| Crystal | Symmetry | Functional | Result |
|---|---|---|---|
| BiCa₂Ba₂SbN | I4mm | r2SCAN+rVV10 | N_2p(EF) of N in states/(eV·N atom) 0.80 |
| ZnPd₂Sc | Fm3̄m | r2SCAN | N_3d(EF) of Sc in states/(eV·Sc atom) 0.78; N_4d(EF) of Pd in states/(eV·Pd atom) 0.21; N_3d(EF) of Zn in states/(eV·Zn atom) 0.007 |
| AgCo₄Zr | F4̄3m | r2SCAN | N_4d(EF) of Zr in states/(eV·Zr atom) 0.66; N_3d(EF) of Co in states/(eV·Co atom) 1.15; N_4d(EF) of Ag in states/(eV·Ag atom) 0.072 |
| Ti3IrAl2C | Fd-3m | r2SCAN | N_3d(EF) of Ti in states/(eV·Ti atom) 1.02; N_5d(EF) of Ir in states/(eV·Ir atom) 0.24; N_3p(EF) of Al in states/(eV·Al atom) 0.22; N_2p(EF) of C in states/(eV·C atom) 0.056 |
| Sc₈C₃NS₃ | R3̄m | r2SCAN | N_3d(EF) of Sc in states/(eV·Sc atom) 0.37; N_2p(EF) of C in states/(eV·C atom) 0.047; N_2p(EF) of N in states/(eV·N atom) 0.007; N_3p(EF) of S in states/(eV·S atom) 0.038 |
| Rh₄MnCa₂Sb₃ | P4̄m2 | r2SCAN | N_3d(EF) of Ca in states/(eV·Ca atom) 0.33; N_3d(EF) of Mn in states/(eV·Mn atom) 0.21; N_4d(EF) of Rh in states/(eV·Rh atom) 0.52; N_5s(EF) of Sb in states/(eV·Sb atom) 0.026; N_5p(EF) of Sb in states/(eV·Sb atom) 0.50 |
| In₃La₂Ge₂ | C2/m | r2SCAN | N_5d(EF) of La in states/(eV·La atom) 0.50; N_4f(EF) of La in states/(eV·La atom) 0.085; N_5s(EF) of In in states/(eV·In atom) 0.063; N_5p(EF) of In in states/(eV·In atom) 0.24; N_4s(EF) of Ge in states/(eV·Ge atom) 0.030; N_4p(EF) of Ge in states/(eV·Ge atom) 0.18 |
| Sn₂Ga₂Mg | P4/mbm | r2SCAN | N_4s(EF) of Ga in states/(eV·Ga atom) 0.086; N_4p(EF) of Ga in states/(eV·Ga atom) 0.32; N_5s(EF) of Sn in states/(eV·Sn atom) 0.082; N_5p(EF) of Sn in states/(eV·Sn atom) 0.41 |
| Zn₂CaBaGe₂ | P3̄m1 | r2SCAN | N_5d(EF) of Ba in states/(eV·Ba atom) 0.47; N_3d(EF) of Ca in states/(eV·Ca atom) 0.082; N_3d(EF) of Zn in states/(eV·Zn atom) 0.004; N_4s(EF) of Ge in states/(eV·Ge atom) 0.003; N_4p(EF) of Ge in states/(eV·Ge atom) 0.11 |
| BiPd₄La₂As₃ | P4̄m2 | r2SCAN | N_4p(EF) of As in states/(eV·As atom) 0.58 |
| PdSrLiP₂ | I4̄m2 | r2SCAN | N_4d(EF) of Sr in states/(eV·Sr atom) 0.14; N_4d(EF) of Pd in states/(eV·Pd atom) 0.26; N_3p(EF) of P in states/(eV·P atom) 0.31 |
| CuCoSrGe₂ | I4̄m2 | r2SCAN | N_4d(EF) of Sr in states/(eV·Sr atom) 0.31; N_3d(EF) of Co in states/(eV·Co atom) 1.07; N_3d(EF) of Cu in states/(eV·Cu atom) 0.12; N_4s(EF) of Ge in states/(eV·Ge atom) 0.032; N_4p(EF) of Ge in states/(eV·Ge atom) 0.31 |
| D022 titanium trialuminide | I4/mmm | r2SCAN | N_3d(EF) of Ti in states/(eV·Ti atom) 1.05; N_3p(EF) of Al in states/(eV·Al atom) 0.13 |
| LaMgRhGe2 | I-4m2 | r2SCAN | N_5d(EF) of La in states/(eV·La atom) 0.55; N_4f(EF) of La in states/(eV·La atom) 0.051; N_4d(EF) of Rh in states/(eV·Rh atom) 0.55; N_4s(EF) of Ge in states/(eV·Ge atom) 0.022; N_4p(EF) of Ge in states/(eV·Ge atom) 0.23 |
| Zn₁₁AgLa | C2/m | r2SCAN | N_5d(EF) of La in states/(eV·La atom) 0.74; N_4f(EF) of La in states/(eV·La atom) 0.081; N_4d(EF) of Ag in states/(eV·Ag atom) 0.037; N_3d(EF) of Zn in states/(eV·Zn atom) 0.006 |
| Al₂Ag₄Ba₃ | C2/m | r2SCAN | N_5d(EF) of Ba in states/(eV·Ba atom) 0.65; N_4d(EF) of Ag in states/(eV·Ag atom) 0.040; N_3p(EF) of Al in states/(eV·Al atom) 0.77 |